Simulation summary

We ran B3LYP-D4/C-PCM on the first transition state in the aqueous oxidation of the Si-H bond of SiH(SiH3)2-H (a cluster model of silicon) by HO2⁻ (3 further explicit waters, etchant at 1 mol/L, multistep oxidation; at this point: Si-O forms) and found that its Si-H bond distance (bond to the leaving group) is 1.535 Å, its absolute value of the imaginary frequency is 70 cm⁻¹, its length of the partially formed Si-O bond is 2.194 Å and its forming bond–leaving group bond angle is 175 degrees. We ran ωB97X-D3(BJ) on the gas-phase oxidative addition MoCp(CO)(NO) + SiH2Cl2 → MoH(SiHCl2)Cp(CO)(NO) (remark: the bond is only partly broken in the product) and found that its Si–H distance in the product (broken bond) is 1.90 Å, its MBO of the broken Si–H bond in the product is 0.28, its Mo-Si distance in the product (new bond) is 2.43 Å, its Mo–Si Mayer bond order in the product (new bond) is 0.84, its Mo-H distance in the product (new bond) is 1.73 Å and its Mo–H Mayer bond order in the product (new bond) is 0.62. When the intermediate in the aqueous oxidation of the Si-H bond of SiH(GeH3)2-H (a cluster model of SiGe) by HO2⁻ (3 further explicit waters, etchant at 1 mol/L, multistep oxidation; at this point: adduct) is calculated with B3LYP-D4/C-PCM, the Si-H bond distance (bond to the leaving group) is 1.492 Å, the interatomic distance between Si and O in the new bond is 1.882 Å and the angle subtended at the central atom by the added group and the leaving group is 91 degrees. When the first transition state in the aqueous cleavage of the Si-H bond of Si(GeH3)2(SiH3)-H (a cluster model of SiGe) by OH⁻ (3 further explicit waters, etchant at 1 mol/L, associative path; at this point: Si-O forms) is calculated with B3LYP-D4/C-PCM, the Si-H bond distance (bond to the leaving group) is 1.482 Å, the absolute value of the imaginary frequency is 113 cm⁻¹, the length of the partially formed Si-O bond is 2.392 Å and the forming bond–leaving group bond angle is 76 degrees. We ran B3LYP-D4/C-PCM on the second transition state in the aqueous cleavage of the Si-H bond of Si(OH)F2-H by HF2⁻ (3 further explicit waters, etchant at 1 mol/L, associative path; at this point: Si-F forms and H transfer) and found that its Si-H bond distance (bond to the leaving group) is 1.483 Å, its absolute value of the imaginary frequency is 224 cm⁻¹, its length of the partially formed Si-F bond is 2.240 Å and its forming bond–leaving group bond angle is 78 degrees. We ran ωB97X-D3(BJ) on gaseous SiH(NMe2)2⁻ (singlet, anion of: bis(dimethylamido)hydridosilicon) and found that its Si(center)–H(ligand) distance is 1.545 Å, its Si(center)–N(ligand) distance is 1.825 Å, its H-Si-N bond angle is 94 degrees and its N–Si–N interatomic angle is 107 degrees. When the abstraction reaction SiH2Cl2 + NH2 → SiHCl2 + NH3 in the gas phase is calculated with ωB97X-D3(BJ), the length of the first reactant's silicon–hydrogen bond undergoing reaction is 1.47 Å, the Mayer bond order of the reacting Si-H bond in the first reactant is 0.94 and the Si Hirshfeld charge (first reactant) is 0.35 e. When the bimolecular gas-phase insertion step SiF2 + SiHCl3 → SiHF2SiCl3 is calculated with ωB97X-D3(BJ), the length of the first reactant's silicon–hydrogen bond undergoing reaction is 1.47 Å, the Mayer bond order of the reacting Si-H bond in the first reactant is 0.94 and the Si Hirshfeld charge (first reactant) is 0.35 e. When the first transition state in the aqueous cleavage of the Si-H bond of Si(SiH3)2(OH)-H (a cluster model of silicon) by HF2⁻ (3 further explicit waters, etchant at 1 mol/L, associative path; at this point: Si-F forms) is calculated with B3LYP-D4/C-PCM, the Si-H bond distance (bond to the leaving group) is 1.522 Å, the absolute value of the imaginary frequency is 85 cm⁻¹, the length of the partially formed Si-F bond is 2.167 Å and the forming bond–leaving group bond angle is 178 degrees. When the first intermediate in the aqueous oxidation of the Si-H bond of Si(GeH3)(SiH3)(OH)-H (a cluster model of SiGe) by peracetic acid (3 further explicit waters, etchant at 1 mol/L, multistep oxidation; at this point: adduct) is calculated with B3LYP-D4/C-PCM, the Si-H bond distance (bond to the leaving group) is 1.488 Å. When gaseous SiH3(OtBu)⁺ (doublet, cation of: (tert-butoxy)silane) is calculated with ωB97X-D3(BJ), the Si(center)–H(ligand) distance is 1.476 Å, the distance between Si and O is 1.747 Å, the smallest ∠(H–Si–H) is 113 degrees, the largest H–Si–H bond angle is 115 degrees, the smallest H–Si–O valence angle is 103 degrees and the widest H–Si–O angle is 105 degrees. When the intermediate in the aqueous cleavage of the Si-H bond of SiH(SiH3)2-H (a cluster model of silicon) by NH3 (3 further explicit waters, etchant at 1 mol/L, direct path with no adduct; at this point: with the bond broken and a new group on the center) is calculated with B3LYP-D4/C-PCM, the Si-H bond distance (bond to the leaving group) is 3.570 Å, the interatomic distance between Si and N in the new bond is 1.828 Å and the angle subtended at the central atom by the added group and the leaving group is 40 degrees. When the first transition state in the aqueous cleavage of the Si-H bond of Si(GeH3)2F-H (a cluster model of SiGe) by water (3 further explicit waters, in pure water, associative path; at this point: Si-O forms and 2 H transfers) is calculated with B3LYP-D4/C-PCM, the Si-H bond distance (bond to the leaving group) is 1.485 Å, the absolute value of the imaginary frequency is 361 cm⁻¹, the length of the partially formed Si-O bond is 1.828 Å and the forming bond–leaving group bond angle is 87 degrees. We ran ωB97X-D3(BJ) on the transition state of the gas-phase ligand exchange SiH3N(CH3)2 + Zn(C2H5)2 → SiH2(CH2CH3)(N(CH3)2) + ZnH(C2H5) (singlet PES) and found that its length of the breaking Si–H bond is 1.58 Å, its Mayer bond order of the scissile silicon–hydrogen bond is 0.70, its length of the breaking Zn–C bond is 2.21 Å, its Mayer bond order of the scissile zinc–carbon bond is 0.42, its r_Si–C (forming bond) is 2.20 Å and its forming-bond Si-C Mayer BO is 0.61. When the transition state for gas-phase ligand exchange between SiH2I2 and Al(C2H5)3 to give SiHI2CH2CH3 and AlH(C2H5)2 (singlet PES) is calculated with ωB97X-D3(BJ), the length of the breaking Si–H bond is 1.58 Å, the Mayer bond order of the scissile silicon–hydrogen bond is 0.53, the length of the breaking Al–C bond is 2.12 Å, the Mayer bond order of the scissile aluminum–carbon bond is 0.55, the r_Si–C (forming bond) is 2.19 Å and the forming-bond Si-C Mayer BO is 0.59. When the gas-phase ligand-exchange reaction SiHCl3 + TiCl4 → SiCl4 + TiHCl3 is calculated with ωB97X-D3(BJ), the length of the first reactant's silicon–hydrogen bond undergoing reaction is 1.47 Å, the Mayer bond order of the reacting Si-H bond in the first reactant is 0.94, the Si Hirshfeld charge (first reactant) is 0.35 e, the separation between the Ti and Cl atoms of the second reactant's reacting bond is 2.16 Å, the Mayer bond order in reactant 2 of the Ti–Cl bond involved in the reaction is 1.20 and the Hirshfeld partial charge on the Ti atom of the second reactant is 0.42 e. We ran ωB97X-D3(BJ) on the transition state for gas-phase ligand exchange between SiH2I2 and AlCl3 to give SiHClI2 and AlHCl2 (singlet PES) and found that its length of the breaking Si–H bond is 1.91 Å, its Mayer bond order of the scissile silicon–hydrogen bond is 0.29, its length of the breaking Al–Cl bond is 2.30 Å, its Mayer bond order of the scissile aluminum–chlorine bond is 0.59, its r_Si–Cl (forming bond) is 2.19 Å and its forming-bond Si-Cl Mayer BO is 0.81. When the gas-phase oxidative addition Ru(C2H5)Cp(CO) + SiH4 → RuH(C2H5)(SiH3)Cp(CO) is calculated with ωB97X-D3(BJ) (remark: the bond is only partly broken in the product), the Si–H distance in the product (broken bond) is 1.93 Å, the MBO of the broken Si–H bond in the product is 0.26, the Ru-Si distance in the product (new bond) is 2.37 Å, the Ru–Si Mayer bond order in the product (new bond) is 0.82, the Ru-H distance in the product (new bond) is 1.60 Å and the Ru–H Mayer bond order in the product (new bond) is 0.63. When the Si(OSiH3)3–H species in the aqueous phase (prior to attack on the bond marked by the dash) is calculated with B3LYP-D4/C-PCM, the Si-H bond distance (bond to the leaving group) is 1.463 Å. When the first intermediate in the aqueous cleavage of the Si-H bond of Si(OSiH3)3-H (a cluster model of silicon's native oxide) by OH⁻ with N(CH3)4⁺ (3 further explicit waters, etchant at 1 mol/L, its parts already together, associative path; at this point: adduct) is calculated with B3LYP-D4/C-PCM, the Si-H bond distance (bond to the leaving group) is 1.486 Å. When gaseous SiHBr2⁺ (singlet, cation of: dibromosilyl radical) is calculated with ωB97X-D3(BJ), the distance between Si and H is 1.464 Å, the Si(center)–Br(ligand) distance is 2.097 Å, the Br–Si–Br interatomic angle is 121 degrees and the Br-Si-H bond angle is 119 degrees. When the first transition state in the aqueous oxidation of the Si-H bond of Si(OH)3-H by peracetic acid (3 further explicit waters, etchant at 1 mol/L, multistep oxidation; at this point: Si-O forms and H transfer) is calculated with B3LYP-D4/C-PCM, the Si-H bond distance (bond to the leaving group) is 1.468 Å, the absolute value of the imaginary frequency is 508 cm⁻¹, the length of the partially formed Si-O bond is 2.104 Å and the forming bond–leaving group bond angle is 81 degrees. When the transition state of the gas-phase oxidative addition Ir(Me-amd)(CO)2 + SiH4 → IrH(Me-amd)(SiH3)(CO)2 (singlet path; Me-amd: N,N'-dimethylacetamidinate) is calculated with ωB97X-D3(BJ), the length of the breaking Si–H bond is 1.61 Å, the Mayer bond order of the scissile silicon–hydrogen bond is 0.71, the r_Ir–Si (forming bond) is 2.73 Å, the forming-bond Ir-Si Mayer BO is 0.28, the r_Ir–H (forming bond) is 1.78 Å and the forming-bond Ir-H Mayer BO is 0.28. When the second transition state in the aqueous oxidation of the Si-H bond of Si(AsH2)(SiH3)(OH)-H (a cluster model of silicon with arsenic) by HO2⁻ (3 further explicit waters, etchant at 1 mol/L, multistep oxidation; at this point: H-O forms, Si-H breaks and O-O breaks) is calculated with B3LYP-D4/C-PCM, the Si-H bond distance (bond to the leaving group) is 1.575 Å and the absolute value of the imaginary frequency is 645 cm⁻¹.